Computed values

cymene adsorbed on Ru(10-15) (cymene: p-cymene) was studied in rev-vdW-DF2, where its change in zero-point vibrational energy (ZPVE) upon adsorption equals -0.06 eV, its net Bader charge of the adsorbate equals -0.24 e, its ΔΦ upon adsorption (1 adsorbate per 1.69 nm²) equals -0.84 eV and its highest unscaled harmonic adsorbate frequency ω_max equals 3073 cm^-1.